{"compound": "NbGaF6", "space_group": "P312", "system": "-0.8% biaxial strain in the (0001) plane", "method": "hybrid DFT (HSE06)", "theoretical energy band gap [eV]": 4.14}
{"compound": "ordered Ba0.5Ca0.5S", "space_group": "P6_3/mmc, No. 194", "method": "SCAN+rVV10", "theoretical energy band gap [eV]": 2.39}
{"compound": "SrIn2I4", "space_group": "C2/m", "system": "at 1 GPa", "method": "hybrid DFT (HSE06)", "theoretical energy band gap [eV]": 2.90}
{"compound": "Na2Li2SnO4", "space_group": "C2/m, No. 12", "system": "+1.5% uniaxial strain along [100]", "method": "DFT (LDA)", "theoretical energy band gap [eV]": 2.13}
{"compound": "wurtzite-kesterite Ag2ZnSnS4", "method": "hybrid DFT (HSE06)", "theoretical energy band gap [eV]": 1.77}
{"compound": "In2PbBr2I2", "space_group": "C2/m, No. 12", "method": "hybrid DFT (HSE06)", "theoretical energy band gap [eV]": 2.13}
{"compound": "Zr4W", "space_group": "I4/m, No. 87", "system": "on the lattice of Ta4W", "method": "hybrid DFT (HSE06)", "theoretical energy band gap [eV]": 0.00}
{"compound": "iridarsenite (IrAs2)", "space_group": "P2_1/c, No. 14", "experiment": "optical gap 1.0 eV (arsenopyrite type, powder, 298 K, approximate value, diffuse reflectance)", "method": "B1WC", "theoretical energy band gap [eV]": 1.55}